am-InGaZnO₄, H atom (neighbours In at 1.89 Å (which has 4 O), In at 1.98 Å (5 O); nearest O at 2.57 and 2.62 Å) at interstitial H (charge -1; as H on metal; nearest metals In at 1.9 Å, In at 2.0 Å, Ga at 3.2 Å, Ga at 3.3 Å and Ga at 3.4 Å) by HSE06 on r²SCAN geometries (remark: such values missed their lab check, which had only other elements; a learned potential made the glass; usually not the lowest form at this charge; includes a lasting rearrangement of the glass) => nuclear quadrupole coupling constant C_Q of ²H 0.062 MHz, asymmetry parameter of the nuclear quadrupole interaction 0.16